DFT results

Fe5Co intermetallic in P4/mmm, Ni replacing Co, 1 in every 4 substituted by PBEsol → unit-cell edge length a 2.797 Å, cell length c 8.452 Å, average of the 8 shortest interatomic distances from the doping site 2.436 Å, relative change in volume per atom 0.260 %
V4O2H7F in P1 by PET-OMat-S (machine-learned potential) → elastic-constant Debye temperature T_D 479.4 K
PdCuGa intermetallic, slab cut parallel to the (100) plane, around 8 Å in thickness by r2SCAN → E_vac − E_F 4.49 eV
L10 AuCu in P4/mmm by optB88-vdW → D(E) averaged from about 0.4 eV below to about 0.4 eV above E_F 0.277 states/eV per atom
LaGa2Si2 (lanthanum gallium silicide) in P-3m1 by PBEsol → V/N 21.2 Å^3/atom
AgH3NBr in P21/m, (010) surface, 5.9 Å film by HSE06 → surface energy per unit area 0.07 J m-2
SrIrSi (strontium iridium silicide) in P2_13 by r2SCAN+D3(BJ) → computed electronic band gap 0.00 eV
Pt2Al intermetallic in Pnma, (100) surface plane, slab thickness = 10.8 Å by HSE06 (remark: doubtful: it includes the strain energy of another functional's geometry) → surface energy per unit area 2.01 J m-2
Sr2Cu6As5 (strontium copper arsenide) in I4/mmm, (101) surface plane, slab thickness = 4.1 Å by r2SCAN → mean nearest-neighbour distance 2.465 Å, film thickness measured between the outermost atomic centers 4.161 Å, minimum distance between any two atoms 2.392 Å
SrLa2O4 (strontium lanthanum oxide) in Fd-3m, P replacing O, 1 in every 16 substituted by PBEsol (remark: doubtful: two programs disagree under PBEsol) → largest local magnetic moment (spin contribution) 0.552 Bohr magnetons
PtPd3Bi8 intermetallic in R-3 by r2SCAN → unit-cell edge length a 9.541 Å, cell length c 11.82 Å
InGaSSe in P2/m by PBEsol → minimum distance between any two atoms 2.385 Å
V7Rh intermetallic in I4/mmm, (100) surface plane, slab thickness = 6.3 Å by r2SCAN+SOC → E_vac − E_F 4.76 eV
Nb3WMo2Co7 intermetallic in R3m, vanadium replacing Mo (8-fold site), 1 in every 8 substituted by PBEsol (remark: doubtful: the average over energy may be far from the value at the Fermi level itself, and can even change the other way) → D(E) averaged from about 0.4 eV below to about 0.4 eV above E_F 1.251 states/eV per atom
MAX-phase Ti2GaC, Pt replacing Ga, 1 in every 8 substituted by r2SCAN → substitution energy 0.14 eV
scheelite-type CsTcO4 in I41/a, (001) surface, 13.9 Å film by r2SCAN → mean nearest-neighbour distance 1.941 Å, film thickness measured between the outermost atomic centers 12.37 Å, minimum distance between any two atoms 1.706 Å
La3InGe (lanthanum indium germanide) in Fmmm, (110) surface plane, slab thickness = 11.6 Å by PBEsol → E_vac − E_F 3.10 eV
spinel Ni2GeO4, Cl replacing O, 1 in every 32 substituted by DSH → computed largest energy gap near the Fermi level 2.147 eV, computed highest occupied to lowest unoccupied eigenvalue gap 1.107 eV, net μ_spin per cell 31 Bohr magnetons, largest local magnetic moment (spin contribution) 1.831 Bohr magnetons
K3Cl2I in P-3m1, (11-20) surface, 9.2 Å film by HSE06 → surface energy per unit area 0.20 J m-2
HgNO3I in Pnma, sheet, 1 layer by PBEsol+D3(BJ) → computed direct band gap 2.343 eV
In3Cu2Co2Sb3 in P3m1, Ga substituting for Co (next to 1 Cu, 1 In and 6 Sb), 1 in 6 by vdW-DF-cx → D(E) averaged from about 0.4 eV below to about 0.4 eV above E_F 0.507 states/eV per atom
Ga2AlAsTe3 in Cm, (010) surface plane, slab thickness = 4.1 Å by HSE06 → surface energy per unit area 0.29 J m-2
AuInBi intermetallic in P6_3mc, (10-10) surface plane, slab thickness = 7.8 Å by r2SCAN → D(E) averaged from about 0.2 eV below to about 0.2 eV above E_F 0.426 states/eV per atom
MgGa2GeO6 in C2/c, (100) surface plane, slab thickness = 8.3 Å by HSE06 → mean nearest-neighbour distance 1.801 Å, film thickness measured between the outermost atomic centers 7.573 Å, minimum distance between any two atoms 1.731 Å